Calculations on orthorhombic Ru4TiSi2Ge (Pmmm, No. 47) with r²SCAN yield a density of 9.141 g/cm³, a mean distance to the nearest neighbour of 2.564 Å, a lattice constant a of 2.999 Å, a lattice constant b of 4.184 Å, a lattice constant c of 8.409 Å and a mean distance from Si to its 8 nearest neighbours of 2.579 Å.